reaction Ni(dmap)2* + O* → Ni(CH3N(CH3)CH2C(CH3)O)(dmap)* + OH* on Ni(111), dmap: 1-dimethylamino-2-propoxide by RPBE//rev-vdW-DF2 (remark: this method puts whole depositions too far uphill) → reaction energy E_rxn, non-interacting separate adsorbates 0.53 eV
splitting of adsorbed TaBr4 into adsorbed TaBr3 and one bromine adatom on the nitrogen-terminated (10-11) plane of epsilon-phase TaN by optB88-vdW//rev-vdW-DF2 (remark: this method puts whole depositions too far uphill) → reaction energy E_rxn, non-interacting separate adsorbates -0.74 eV
NH3* → NH2* + H* on Mo(110) precovered with 10.7 F/nm², 1.12 nm² cell by r2SCAN+rVV10//rev-vdW-DF2 (remark: not checked against measurements; the layer has a lower arrangement that the search missed) → reaction energy E_rxn, non-interacting separate adsorbates -0.53 eV
elementary step CH3C(C)CC(CH)CH3* + * → CH3C(C)CCCH3* + CH* on Ru(10-11) by rev-vdW-DF2 (remark: not checked against measurements) → reaction energy E_rxn, non-interacting separate adsorbates -0.81 eV
the reaction CH* → C* + H* on Si-terminated C49-TiSi2(021) (axes a < c < b) by rev-vdW-DF2 (remark: not checked against measurements) → reaction energy E_rxn, non-interacting separate adsorbates 0.19 eV
bare Cu(111), reaction HfCl4 → HfCl3* + Cl* at a full inhibitor layer of methanesulfonic acid (bound by MeSO3H → CH3SO3* + ½ H2; 5.4 per nm²), 1.48 nm² cell by rev-vdW-DF2//r2SCAN+rVV10 (remark: not checked against measurements; the inhibitors move aside, over an unknown barrier; the reference layer relaxed to a lower form) → ΔE_rxn (separated reactants → adsorbed products) -1.82 eV
(100)-oriented MgO with a clean surface, ligand transfer O* + Hhfac → O-H* + hfac*, which hands hfac to a top Mg atom (originally bonded to 5 O), 1.41 nm² cell by ωB97M-V//r2SCAN+rVV10 (remark: not checked against measurements) → reaction energy from the separated reactants to the product -2.17 eV
loss of one H atom from adsorbed SiHCl2 to the Co/Si-terminated CoSi(100) surface, leaving SiCl2* and H* by optB88-vdW//rev-vdW-DF2 (remark: not checked against measurements) → reaction energy E_rxn, non-interacting separate adsorbates 0.25 eV
clean TiN (100) facet, reaction Ru(tmm)(CO)3 → Ru(tmm)(CO)2* + CO* (Ru(tmm)(CO)3 = tricarbonyl(trimethylenemethane)ruthenium) at a full inhibitor layer of hexanethiol (bound by HexSH → C6H13S* + ½ H2; 5.6 per nm²), less one molecule per cell,, 1.78 nm² cell by r2SCAN+rVV10 (remark: not checked against measurements) → ΔE_rxn (separated reactants → adsorbed products) 1.60 eV
ligand detachment step on CoSi2(111) with Si termination (Co(CH3N(CH2)CH2CH2N(CH3)CH3)Cl2* → CoCl2* + CH3N(CH2)CH2CH2N(CH3)CH3*) by RPBE//rev-vdW-DF2 (remark: this method puts whole depositions too far uphill) → reaction energy E_rxn, non-interacting separate adsorbates -0.54 eV
the reaction Al(EtCp)Cl* → Al(EtCp)* + Cl* on Al/Ir-terminated IrAl(110) by rev-vdW-DF2 (remark: this method puts whole depositions too far uphill) → reaction energy E_rxn, non-interacting separate adsorbates 0.67 eV
otherwise clean GaN(10-10), with one Al atom in the nearest like top site that isn't bonded to the site, reaction CH3* + H* → CH4(g) (recombinative desorption) at two bonded surface atoms (Ga-CH3 and N-H), 1.32 nm² cell by RPBE//r2SCAN+rVV10 (remark: not checked against measurements) → reaction energy to the separated products 1.11 eV, ΔE(ads. products), pre-desorption reaction energy 1.22 eV, energy needed to release the adsorbed product into the gas phase -0.11 eV
amorphous SiO2 surface with an OH density of 4.1 nm⁻², reaction O-H* + (O)2AlCl* → (O)3Al* + HCl (later ligand exchange; following O-H* + AlCl3 → O-AlCl2* + HCl and then O-H* + O-AlCl2* → (O)2AlCl* + HCl; the grafted Al is bonded to two O and one OH of the surface), 1.45 nm² cell by rev-vdW-DF2//r2SCAN+rVV10 (remark: not checked against measurements; one patch of a glass that a learned potential made) → reaction energy to the separated products 1.36 eV, reaction energy to the separated products at the best site found 1.27 eV, ΔE(ads. products), pre-desorption reaction energy 0.95 eV, energy needed to release the adsorbed product into the gas phase 0.40 eV
ligand dissociation step AlH2(acac)(ad) → AlH2(ad) + acac(ad) on the Al/Ni-terminated (110) face of NiAl, acac: acetylacetonate by RPBE//rev-vdW-DF2 (remark: this method puts whole depositions too far uphill) → reaction energy E_rxn, non-interacting separate adsorbates 1.32 eV
cyclo[CH2CH2CH2CH2CH2CH2CH2CH]* → cyclo[CH2CH2CH2CH2CH2CH2CHCH]* + H* on Ir(211) by rev-vdW-DF2 (remark: not checked against measurements) → reaction energy E_rxn, non-interacting separate adsorbates -0.87 eV
the reaction H2O* + Cl* → HCl* + OH* on Ni/Si-terminated NiSi(111) by RPBE//rev-vdW-DF2 (remark: not checked against measurements) → reaction energy E_rxn, non-interacting separate adsorbates 0.41 eV
surface decomposition of CH3OH* to CH2OH* + H* on the Si termination of tetragonal-phase MoSi2(112) by optB88-vdW//rev-vdW-DF2 (remark: not checked against measurements) → reaction energy E_rxn, non-interacting separate adsorbates -0.39 eV
amorphous TiO2 surface with an OH density of 4.1 nm⁻², reaction Ru(EtCp)2 → Ru(EtCp)* + EtCp* (Ru(EtCp)2 = bis(ethylcyclopentadienyl)ruthenium), 1.46 nm² cell by optB88-vdW//r2SCAN+rVV10 (remark: not checked against measurements; one patch of a glass that a learned potential made) → ΔE_r for forming the adsorbed products from the non-interacting reactants, with the surface annealed 0.27 eV
the reaction CHNH* → CH* + NH* on Al/Sc-terminated Al3Sc(111) by rev-vdW-DF2 (remark: not checked against measurements) → reaction energy E_rxn, non-interacting separate adsorbates -0.76 eV
SiF* → F* + Si* on the Si-terminated (10-12) surface of NbSi2 by RPBE//rev-vdW-DF2 (remark: not checked against measurements) → reaction energy E_rxn, non-interacting separate adsorbates 0.39 eV
the reaction AlF* + H* → Al* + HF* on W(110) by RPBE//rev-vdW-DF2 (remark: this method puts whole depositions too far uphill) → reaction energy E_rxn, non-interacting separate adsorbates 2.50 eV
tetragonal SrTiO3(001) (clean, SrO-terminated), etch step HBr(g) → Br (on 2 Sr) + H (on 1 O) (HBr splitting its H-Br bond, starting over Sr and O), 1.21 nm² cell by rev-vdW-DF2//r2SCAN+rVV10 (remark: not checked against measurements) → reaction energy from the separated reactants to the product -2.61 eV
Si0.5Ge0.5(100)-(2×1), with one Cl on each dimer atom, etch step (*Ge)(*GeCl)(*Si)SiCl + H(g) → (*Ge)(*Si)SiHCl + *GeCl• (H• breaking the Si-Ge dimer bond, from the Si side), 1.22 nm² cell by RPBE//r2SCAN+rVV10 (remark: not checked against measurements; one random arrangement of the alloy) → reaction energy from the separated reactants to the product -1.02 eV, energy change of reaction from isolated reactants to product, best site found -1.27 eV
decomposition of adsorbed BO to B and O adatoms over aluminum-terminated gamma-TiAl(110) by rev-vdW-DF2 (remark: not checked against measurements) → reaction energy E_rxn, non-interacting separate adsorbates -0.30 eV